Computed values

compound  symmetry  case  functional  remark  average first-shell bond length around the P site [Å]
monoclinic InGaB$_{2}$P$_{3}$Sb  Cm, #8  -  r2SCAN meta-GGA  -  2.150
monoclinic indium gallium yttrium phosphide (InGaY$_{4}$P$_{6}$)  Cm, #8  -  r2SCAN meta-GGA  -  2.725
Ba2SrMg2P4  C2/m  -  r2SCAN meta-GGA  -  2.544
monoclinic Ga$_{2}$AlB$_{2}$P$_{5}$  Cm, #8  -  r2SCAN meta-GGA  -  2.172
monoclinic calcium phosphide (CaP$_{2}$)  P2$_{1}$/m, #11  -  GGA-PBEsol  -  2.791
TiZrP2O  C2/m  -  r2SCAN meta-GGA  -  2.572
InAlBP3  Cm  on the lattice of InAlBAs3  r2SCAN meta-GGA  doubtful: the result may have an error that comes from the set-up or the analysis  2.286
monoclinic Zr$_{2}$P$_{2}$O  C2/m, #12  -  r2SCAN meta-GGA  -  2.656
Rb2CP2  C2/m  -  r2SCAN meta-GGA  -  1.647